DFT results

InY[Ir(CN)6]2 at +0.5% strain was studied in PBE-D4, where its stiffness under even strain equals 32.8 GPa, its binding of H2O equals 35.6 kJ/mol and its density equals 2.34 g/cm³.

Within the DFT code (rVV10), CHA zeolite SiO2 containing 3 –CF2– linkages is found to have a stiffness under even strain of 35.2 GPa, a static permittivity of 3.24 and a density of 1.76 g/cm³.

CHA zeolite SiO2 with 4 bridging S atoms was studied in the DFT code (rVV10), where its stiffness under even strain equals 22.6 GPa, its static permittivity equals 3.36 and its binding of H2O equals 49.5 kJ/mol.

Zn-ZIF with CH3 at the 2-position and H at the 4- and 5-positions of the linker was studied in PBE-D4, where its stiffness under even strain equals 8.45 GPa, its static permittivity equals 2.08 and its density equals 0.915 g/cm³.

Within PBE-D3, the solid with formula unit GaIn[Co(CN)6]2 is found to have a stiffness under even strain of 37.6 GPa, a binding of H2O of 31.2 kJ/mol and a largest sphere that fits of 3.68 Å.

Within the DFT code (rVV10), Zn-ZIF (2-F, 4-Cl, 5-Cl) is found to have a stiffness under even strain of 7.06 GPa, a static permittivity of 2.36 and a largest sphere that fits of 8.20 Å.

Within the DFT code (rVV10), Cd-ZIF (2-Cl, 4-N, 5-N) is found to have a stiffness under even strain of 6.29 GPa, a static permittivity of 2.16 and a density of 1.01 g/cm³.